Calculated properties

bare Cu(111), reaction HfCp(NMe2)3 → C11H22HfN3* + H* (by C-H scission; HfCp(NMe2)3 = (cyclopentadienyl)tris(dimethylamido)hafnium) at a full inhibitor layer of iodoethane (bound by EtI → C2H5* + I*; 2.7 per nm²), 1.48 nm² cell, gas at 10 Pa | transition-state theory on rev-vdW-DF2//r²SCAN+rVV10 (remark: not checked against measurements; a product has no bond to the surface, and might desorb; an unconfirmed saddle; assumes that the H is carried off; the inhibitors move aside, over an unknown barrier; with estimated vibrations) | log10(net TOF / s⁻¹) at 150 °C, without competing reactions: -4.0 | log10(net TOF / s⁻¹) at 250 °C, without competing reactions: -3.7 | log10(net TOF / s⁻¹) at 350 °C, without competing reactions: -3.5
amorphous TiO2 with 4.1 OH per nm², reaction Mo(NtBu)2(NMe2)2 → Mo(NtBu)2(NMe2)* + NMe2* (Mo(NtBu)2(NMe2)2 = bis(tert-butylimido)bis(dimethylamido)molybdenum), 1.46 nm² cell, gas at 10 Pa | transition-state theory on optB88-vdW//r²SCAN+rVV10 (remark: r2SCAN+rVV10 missed its lab check on sticking probabilities; a higher saddle may lie on the way; a lower path may exist; one patch of a glass that a learned potential made; the product can fall back, so it assumes a further step that takes 1 s; the saddle covers only part of the step; the saddle may be that of another motion; with estimated vibrations) | log10(net TOF / s⁻¹) at 150 °C, without competing reactions: -1.5 | log10(net TOF / s⁻¹) at 250 °C, without competing reactions: -4.9 | log10(net TOF / s⁻¹) at 350 °C, without competing reactions: -7.2 | log10(net TOF / s⁻¹) at 450 °C, without competing reactions: -8.9
D022 Al₃Hf, Al3Ti-type structure | r2SCAN | unit-cell parameter a: 3.922 angstrom | unit-cell edge length c: 8.8561 angstrom; vs experiment: a = 3.893, c = 8.925 Å (D022)
HfO₂ in space group Pca2₁ (No. 29), +3% biaxial strain in the (001) plane of the film | r2SCAN (remark: not checked against measurements) | εr^S (static, mean): 26.5 | clamped out-of-plane dielectric constant of the film (static): 26.8 | average ion-clamped dielectric constant ε∞: 4.68 | static dielectric constant along the long a axis at fixed strain: 20.4 | static dielectric constant along b at fixed strain: 32.2 | εc at fixed strain (static, polar axis): 26.8
GaF₃ in the amorphous phase, reaction Ga* + F* + Al(CH3)3(g) → Ga(CH3)* + AlF(CH3)2(g) at a top Ga atom (originally bonded to 5 F), simulation cell with a 1.39 nm² cross-section parallel to the surface | rev-vdW-DF2//r²SCAN+rVV10 (remark: not checked against measurements; one site of one small amorphous model) | reaction energy of the ligand's uptake: -1.84 eV
single Mo adatom on Ta(110) with Pb in a quarter of its top layer | transition-state theory on r²SCAN+rVV10 (remark: not checked against measurements; the adatom is metastable, as it's lower once it enters or rearranges the surface; the added element's arrangement is assumed) | per-path rate constant for hopping in the lowest-barrier direction at 25 °C: 2.5e-10 s⁻¹ | per-path rate constant for hopping in the lowest-barrier direction at 100 °C: 7.1e-06 s⁻¹ | per-path rate constant for hopping in the lowest-barrier direction at 250 °C: 0.84 s⁻¹ | per-path rate constant for hopping in the lowest-barrier direction at 400 °C: 540 s⁻¹
hydroxylated β-Ga2O3(010), with 5.8 terminal OH and 5.8 bridging OH per nm², reaction O-H* + TiCl4 → O-TiCl3* + HCl (first ligand exchange), 1.37 nm² cell | transition-state theory on HSE06-D3(BJ)//r²SCAN+rVV10 (remark: r2SCAN+rVV10 missed its lab check on barriers; other bonds change too; the products lie above the transition state) | common logarithm of the rate constant in s⁻¹ for going from an intermediate over the barrier at 100 °C: 5.0 | common logarithm of the rate constant in s⁻¹ for going from an intermediate over the barrier at 200 °C: 6.6 | common logarithm of the rate constant in s⁻¹ for going from an intermediate over the barrier at 300 °C: 7.6 | common logarithm of the rate constant in s⁻¹ for going from an intermediate over the barrier at 400 °C: 8.4
dissociation of NiBr₂ into NiBr and Br in the gas phase | PBE0-D3(BJ)//ωB97X-D3(BJ) (remark: not checked against measurements) | BDE at 0 K: 3.28 eV